First-principles data

With DFT-PBE, we obtain for RbSm5Te8 (C2/m, No. 12) (remark: 4f levels left out) a computed E_g of 0.92 eV.